Y2FeRuO7 in No. 74 | r2SCAN+U | volume 11.8 A^3/atom